Formula & Symmetry & Case & Method & Result \\
\hline
In$_2$GaAs$_3$ & Imm2 & - & PBEsol & lowest q = 0 optical phonon frequency ν$_{opt}$ (minus sign if imaginary) 51.48 1/cm \\
InN & F-43m & -1.5% biaxial strain in the (001) plane & PET-OMAD-S+D3(BJ) (machine-learned potential) & lowest q = 0 optical phonon frequency ν$_{opt}$ (minus sign if imaginary) 470.5 1/cm \\
RuIr & P4/mmm & applied [001]–[110] shear of +0.75% & PBEsol & lowest q = 0 optical phonon frequency ν$_{opt}$ (minus sign if imaginary) 155.1 1/cm \\
ZrGeSi$_2$O$_8$ & Cmm2 & - & SevenNet-0+D3(BJ) (machine-learned potential) & lowest q = 0 optical phonon frequency ν$_{opt}$ (minus sign if imaginary) 80.10 1/cm \\
In$_2$AsP & P$\bar{4}$m2 & - & PET-OMAD-S (machine-learned potential) & lowest q = 0 optical phonon frequency ν$_{opt}$ (minus sign if imaginary) 57.82 1/cm \\
AuGaPAs & R3m & - & PET-MAD-S 1.6 (machine-learned potential) & lowest q = 0 optical phonon frequency ν$_{opt}$ (minus sign if imaginary) 63.07 1/cm \\
Ti$_{10}$Ge$_5$Si & Amm2 & - & PET-OMAD-S (machine-learned potential) & lowest q = 0 optical phonon frequency ν$_{opt}$ (minus sign if imaginary) 84.85 1/cm \\
In2TeS & R-3m & - & PET-OMat-S (machine-learned potential) & lowest q = 0 optical phonon frequency ν$_{opt}$ (minus sign if imaginary) 15.35 1/cm \\
Ga$_2$SiTe & P3m1 & under biaxial strain of +2% in the (0001) plane & PBE+D4 & lowest q = 0 optical phonon frequency ν$_{opt}$ (minus sign if imaginary) 40.91 1/cm \\
CoSb6Te2 & P-62m & - & LDA & lowest q = 0 optical phonon frequency ν$_{opt}$ (minus sign if imaginary) -59.02 1/cm \\
Sn$_2$PbSeTe$_2$ & P3m1 & - & PBE & lowest q = 0 optical phonon frequency ν$_{opt}$ (minus sign if imaginary) -38.16 1/cm \\
SnMgO$_2$ & P4/nmm & - & PBE & lowest q = 0 optical phonon frequency ν$_{opt}$ (minus sign if imaginary) 24.44 1/cm; average electronic part of the relative permittivity 6.300; direction-averaged n(0) 2.510; birefringence (n$_e$ − n$_o$) -0.316 \\
MgCoO2 & P3m1 & - & PET-OMat-S (machine-learned potential) & lowest q = 0 optical phonon frequency ν$_{opt}$ (minus sign if imaginary) 56.57 1/cm \\
LiInSe$_2$ & P$\bar{4}$m2 & - & r²SCAN & lowest q = 0 optical phonon frequency ν$_{opt}$ (minus sign if imaginary) 62.46 1/cm \\
ScInAl2N4 & P2/m & - & PBEsol & lowest q = 0 optical phonon frequency ν$_{opt}$ (minus sign if imaginary) 151.9 1/cm; average electronic part of the relative permittivity 7.635; direction-averaged n(0) 2.763 \\
Sn5Ge3Pb2 & Cm & - & PET-MAD-S 1.6 (machine-learned potential) & lowest q = 0 optical phonon frequency ν$_{opt}$ (minus sign if imaginary) 26.68 1/cm \\